DFT results

| Crystal | Space group | System | Functional | Remark | Result |
|---|---|---|---|---|---|
| Ga5As4Sb | Cm | - | PBEsol | - | computed gap between filled and empty levels 0.129 eV |
| Ge2SSe | Pmc21 | sheet, 3 layers | r2SCAN | doubtful | electron affinity 3.39 eV |
| ordered MgS0.25Se0.75 | No. 6 | Sb-on-S substitution, 1 out of 4 | PBEsol | - | substitution energy 3.77 eV |
| CuAlW2O8 | C2/c | - | PBEsol | - | computed band gap 0.87 eV |